DFT results

Tl2SnTe3 [Pnma] was studied in r2SCAN+rVV10, where its net moment equals 0.00 μB/atom.

Within r2SCAN, Na2CeO3 [C2/c] is found to have a net moment of 0.00 μB/atom.